Computed values

We ran LAK with a full core hole on r2SCAN geometries on an O atom (neighbours Ga at 1.91 Å (which has 4 O), In at 2.14 Å (5 O), In at 2.14 Å (5 O); 2.58 Å from the defect) at an O vacancy (charge +2; the missing O was bonded to 3 In; nearest metals In at 2.1 Å, In at 2.2 Å, In at 2.6 Å, In at 2.7 Å and Zn at 3.6 Å) in non-crystalline In–Ga–Zn oxide with [In]:[Ga]:[Zn] = 3:1:2 (broadening of 1 eV, energy axis shifted so the ZnO peak matches experiment) (remark: such values missed their lab check; a learned potential made the glass) and found that its E_onset (O K-edge, σ = 0.25 Mb) is 531.85 eV, its center of gravity of the O K-edge absorption from 528 to 548 eV is 538.22 eV, its O K-edge XAS peak position (1st of 3 peaks) is 533.7 eV, its photon energy of O K-edge absorption peak 2 of 3 is 536.6 eV and its photon energy at the 3rd of 3 O K-edge absorption maxima is 541.6 eV.
We ran r2SCAN+rVV10 on polar orthorhombic (Pca21) ZrO2 with C on 3.12% of the cation sites (stress-free, one quasi-random Zr31CO64 cell) and found that its ρ is 5.908 g cm⁻³ and its ω_eff of the polar phonons is 311 cm⁻¹.
We ran scalar-relativistic PBE0 on a pair of neutral Sc and Ba atoms in vacuum (lowest state identified, spin-unrestricted SCF) (remark: unlike r2SCAN's) and found that its N↑ − N↓ at 0.4 Å separation is 3 and its N↑ − N↓ at 2.2 Å separation is 1.
When an adlayer of atomic H on Mo/Si-terminated tetragonal MoSi2(110) (1.25 nm² cell) is calculated with rev-vdW-DF2 (remark: not checked against measurements), the E_f per adsorbate at 0.8 nm⁻² (average, referenced to H2(g)) is -0.23 eV, the E_f per adsorbate at 2.4 nm⁻² (average, referenced to H2(g)) is -0.25 eV, the E_f per adsorbate at 5.6 nm⁻² (average, referenced to H2(g)) is -0.25 eV, the E_f per adsorbate at 8.0 nm⁻² (average, referenced to H2(g)) is -0.27 eV, the E_f per adsorbate at 11.2 nm⁻² (average, referenced to H2(g)) is -0.26 eV and the E_f per adsorbate at 13.6 nm⁻² (average, referenced to H2(g)) is -0.23 eV.
We ran HSE06 on r2SCAN geometries on an O atom (bonded to 1 In, 1 Ga and 1 Zn; 3.15 Å from the defect) at an O vacancy (charge 0; the missing O was bonded to 2 Ga and 1 Zn; nearest metals Ga at 1.5 Å, Ga at 1.8 Å, Zn at 2.7 Å, Ga at 3.4 Å and Zn at 3.5 Å) in non-crystalline In–Ga–Zn oxide with [In]:[Ga]:[Zn] = 1:3:2 (remark: such values missed their lab check; a learned potential made the glass) and found that its C_Q(¹⁷O) is 4.46 MHz.
We ran transition-state theory on optB88-vdW//r2SCAN+rVV10 on the reaction HfCp(OMe)3 → Hf(C5H5)(OMe)2* + OMe* (HfCp(OMe)3 = (cyclopentadienyl)trimethoxohafnium) at a full inhibitor layer of butanethiol (bound by BuSH → C4H9S* + ½ H2; 5.7 per nm²) on clean ruthenium (0001) surface (surface cell area 1.57 nm², p = 10 Pa) (remark: not checked against measurements; a structure isn't fully relaxed; from a constrained structure, not a true saddle; with estimated vibrations) and found that its common logarithm of the forward reaction rate coefficient (per second, from the adsorbed state) at 250 °C is -53.4.
When Mo(CO)6 adsorbed on a full inhibitor layer of benzenethiol (bound by PhSH + OH* → C6H5S* + H2O; 2.7 per nm²) on amorphous Al2O3 with 7.2×10¹⁴ OH/cm² (1.11 nm² supercell) is calculated with HSE06-D3(BJ)//r2SCAN+rVV10 (remark: not checked against measurements; one patch of a glass that a learned potential made; the slab has a lower form), the adsorption energy of the intact molecule, negative when bound is -0.96 eV.
When an isolated pair of neutral H and Zr atoms (lowest electronic state found, positive if the Zr end is positive) is calculated with scalar-relativistic r2SCAN, the dipole moment with the atoms 0.05 Å apart is 0.21 D, the dipole moment with the atoms 0.07 Å apart is 0.09 D, the dipole moment with the atoms 0.1 Å apart is -0.09 D, the dipole moment with the atoms 0.125 Å apart is -0.18 D, the dipole moment with the atoms 0.15 Å apart is -0.21 D and the dipole moment with the atoms 0.2 Å apart is -0.19 D.
When the dissociation of [Co(C2H7O7P2)(H2O)4]⁺ into [Co(C2H6O7P2)(H2O)4] and H⁺ in aqueous solution (ligand, in any protonation state: 1-hydroxyethane-1,1-diphosphonate) is calculated with ωB97M-V/SMD//B3LYP-D4 with 12 explicit outer waters (remark: this method missed its lab check; the method's mean absolute error on like measurements is 1.6 log units), the pKa value at 25 °C is -1.3 and the standard-state reaction Gibbs free energy (25 °C) is -7.6 kJ/mol.
We ran harmonic transition-state theory on RPBE//rev-vdW-DF2 on CHOH* → CH* + OH* on Ni(111) and found that its log10 of the forward rate constant in s⁻¹ at 200 °C is 4.9, its log10 of the forward rate constant in s⁻¹ at 300 °C is 6.3, its log10 of the forward rate constant in s⁻¹ at 400 °C is 7.3 and its common logarithm of the rate constant of the back reaction in s⁻¹ per site, at 300 °C and unit coverages is 1.6.
We ran RPBE ΔSCF on r2SCAN+rVV10 geometries on a C atom (in C4H10Ga; bonded to 3 H and C; one of 2 alike) of reacted GaEt3 (split into C4H10Ga (on Si and Ti) and C2H5 (on Si and Ti)) on bare C54-TiSi2(001) (coverage 0.64 per nm²) (remark: not checked against measurements; the thin slab distorts; the surface is metastable, as it has a lower form; other products may be lower) and found that its binding-energy shift of the C 1s photoemission line, vacuum-referenced by adding the adsorbate-free surface's work function, relative to C attached to 3 H and one C in gas-phase GaEt3 is -1.33 eV.
We ran HSE06 on r2SCAN+rVV10 geometries on O-deficient, Sm-doped monoclinic HfO2 (P21/c), 12.5% of cation sites holding Sm and 3.12% of O sites empty for charge neutrality (fully relaxed Hf28Sm4O62 supercell, one special quasi-random structure) (remark: not checked against measurements) and found that its energy relative to the polar o-phase (Pca2_1) is -37.2 meV per formula unit.
We ran rev-vdW-DF2 on graphene-supported Pd_2 cluster (most stable structure located, not reacted with the substrate) (remark: the same calculation in r2SCAN+rVV10 missed its lab check) and found that its −E_form per atom of the adsorbed cluster, relative to isolated adatoms (positive = stable) is 0.28 eV, its dissociation energy for loss of one atom as an isolated adatom is 0.55 eV, its E_form per atom (vs. bulk metal) is 2.43 eV and its mean adsorption energy per atom relative to free atoms (positive = exothermic) is 1.60 eV.
We ran LAK on r2SCAN geometries on an O atom (bonded to 3 Ga; 2.88 Å from the defect) at interstitial H (charge -1; as H on metal; nearest metals Ga at 1.5 Å, Ga at 3.0 Å, Ga at 3.1 Å, Ga at 3.1 Å and Ga at 3.2 Å) in amorphous-phase Ga2O3 (remark: such values missed their lab check; a learned potential made the glass; usually not the lowest form at this charge) and found that its C_Q(¹⁷O) is 6.27 MHz.
When arsenic substituting for oxygen (As_{O}) in rhombohedral barium titanate (each chemical potential set to the energy per atom of the pure element) is calculated with r2SCAN with HSE06 band edges (remark: not checked against measurements), the defect formation energy with E_F halfway between the VBM and CBM is 6.77 eV and the favoured charge state with the Fermi energy at the middle of the band gap is 3 e.
We ran ωB97M-V//ωB97X-D3(BJ) on gaseous SiF2(OiPr) (name: difluoro(isopropoxo)silicon) and found that its proportion of Si 3s character in the vertically ionised molecular orbital is 35 %, its proportion of Si 3p character in the vertically ionised molecular orbital is 28 %, its proportion of O 2p character in the vertically ionised molecular orbital is 14 %, its proportion of F 2p character in the vertically ionised molecular orbital is 13 %, its fraction of the vertically ionized orbital outside the occupied free-atom shells is 7 % and its RMS radius of the orbital vacated by vertical ionization is 1.6 Å.